First-principles data

Calculations on one added water molecule (whole or as two hydroxyls) in amorphous In-Ga oxide (In:Ga = 1:1) (at a site beside a void where it rests at charge 0 as two hydroxyls, with O bonded to In at 2.15 Å, Ga at 2.19 Å, In at 2.34 Å, and O bonded to In at 2.21 Å, In at 2.29 Å, Fermi level at the conduction band minimum, against water vapour) with HISS (remark: a learned potential made the glass; not checked against measurements, and a related check on crystals missed; without dispersion; one site in one model) yield a defect formation energy E^f[X^q] for q = 0 of -1.15 eV.